Computed values

Crystal & Space group & Method & Remark & Energy of mixing from Ba2ScTaO6 and Sr2ScTaO6 in the Fm-3m structure [meV/atom] \\
\hline
BaSrScTaO6 & F-43m & PBEsol & doubtful: the cell and its end members may not have kept one structure & 4.478 \\